Computed values

Within HSE06, as a correction to r2SCAN+rVV10, a (1 0 0)-oriented MgZn2S3 surface (No. 36) is found to have a HSE06 ionization potential of the most stable surface of 7.10 eV and an electron affinity χ calculated with HSE06 of 3.22 eV.

a (10-14)-oriented SrZn(CO3)2 surface (No. 148) was studied in HSE06, as a correction to r2SCAN+rVV10, where its HSE06 ionization potential of the most stable surface equals 7.30 eV and its electron affinity χ calculated with HSE06 equals 1.17 eV.